Compound, Space group, System, Method, Remark, Result, experimental value
LiZn2AlO4, I-42m, -, EV93, -, mean electronic dielectric constant ε∞ 3.329; polarization-averaged long-wavelength refractive index 1.825; optical anisotropy Δn (ne − no) -0.001, -
YInSe₃, Pnma, -, DFT (PBEsol), doubtful, mean electronic dielectric constant ε∞ 11.43; polarization-averaged long-wavelength refractive index 3.381, -
MgZn₄S₃Te₂, Imm2, -, DFT (PBEsol), doubtful, mean electronic dielectric constant ε∞ 6.850; polarization-averaged long-wavelength refractive index 2.617, -
Au₂Ga₂SeS₃, Cm, -, r²SCAN+D3(BJ), -, mean electronic dielectric constant ε∞ 6.548; polarization-averaged long-wavelength refractive index 2.559, -
RbAlSbH, R3m, -, AK13, -, mean electronic dielectric constant ε∞ 5.246; polarization-averaged long-wavelength refractive index 2.290, -
SrCu2SiS4, I-42m, "+3.6% biaxial strain in the (001) plane, other dimensions held", DFT (PBEsol), doubtful, mean electronic dielectric constant ε∞ 7.216; polarization-averaged long-wavelength refractive index 2.686, -
K2NiF4-type Ca₂SiO₄, -, "+2.4% strain along [110], no Poisson relaxation", PBEsol+D3(BJ), -, mean electronic dielectric constant ε∞ 3.798; polarization-averaged long-wavelength refractive index 1.949, "unstrained Ca2SiO4 (β (larnite), P21/c): refractive index 1.715 (at 589 nm)"
AgZnVS₂O₂, C2, -, DFT (PBEsol), doubtful, mean electronic dielectric constant ε∞ 6.206; polarization-averaged long-wavelength refractive index 2.491, -
BeMg3SeS3, Cm, -, DFT (r2SCAN), -, mean electronic dielectric constant ε∞ 4.187; polarization-averaged long-wavelength refractive index 2.046, -
Rb₂NaTiOF₅, I4mm, -, DFT (r2SCAN), -, mean electronic dielectric constant ε∞ 2.307; polarization-averaged long-wavelength refractive index 1.519; optical anisotropy Δn (ne − no) 0.045, -
PbTa₂O₆, P4/mmm, "+2.25% strain along [001], no Poisson relaxation", HLE16, -, mean electronic dielectric constant ε∞ 5.942; polarization-averaged long-wavelength refractive index 2.438; optical anisotropy Δn (ne − no) -0.043, -
MgGaAlSe₂Te₂, P1, -, AK13, -, mean electronic dielectric constant ε∞ 5.407; polarization-averaged long-wavelength refractive index 2.325, -
LiCu₂VS₄, P4̄2m, -, DFT-LDA, doubtful, mean electronic dielectric constant ε∞ 6.021; polarization-averaged long-wavelength refractive index 2.454, -
Sr₂SeTe, R3̄m, -, DFT (r2SCAN), -, mean electronic dielectric constant ε∞ 5.056; polarization-averaged long-wavelength refractive index 2.248; optical anisotropy Δn (ne − no) -0.007, -
Sr₂TlTaO₆, Fm3̄m, -, DFT-LDA, -, mean electronic dielectric constant ε∞ 4.950; polarization-averaged long-wavelength refractive index 2.225; optical anisotropy Δn (ne − no) 0.000, -
AlGaP2O8, Cm, on the lattice of AlGaV2O8, EV93, -, mean electronic dielectric constant ε∞ 3.692; polarization-averaged long-wavelength refractive index 1.921, -
SbRhF₆, R3̄, -, N12, -, mean electronic dielectric constant ε∞ 4.295; polarization-averaged long-wavelength refractive index 2.072, -
Fr₂TlScCl₆, Fm3̄m, -, AK13, -, mean electronic dielectric constant ε∞ 2.738; polarization-averaged long-wavelength refractive index 1.655; optical anisotropy Δn (ne − no) 0.000, -
Cd2Zn2S3Se, Cmm2, -, DFT (PBEsol), doubtful, mean electronic dielectric constant ε∞ 6.637; polarization-averaged long-wavelength refractive index 2.576, -
Hf₃Si₅C₈, P3m1, -, DFT (PBEsol), doubtful, mean electronic dielectric constant ε∞ 12.13; polarization-averaged long-wavelength refractive index 3.483, -
Mo₃WO₁₂, Cm, under biaxial strain of -1.2% in the (001) plane, DFT (r2SCAN), doubtful, mean electronic dielectric constant ε∞ 5.239; polarization-averaged long-wavelength refractive index 2.289, -
Al₃InPAsSb₂, Amm2, -, r²SCAN+D3(BJ), doubtful, mean electronic dielectric constant ε∞ 9.833; polarization-averaged long-wavelength refractive index 3.136, -
CsYIn₂I₆, R3, -, DFT (PBEsol), -, mean electronic dielectric constant ε∞ 4.813; polarization-averaged long-wavelength refractive index 2.194, -
Fr₄SeS₅, Cm, -, r²SCAN+D4, -, mean electronic dielectric constant ε∞ 3.745; polarization-averaged long-wavelength refractive index 1.935, -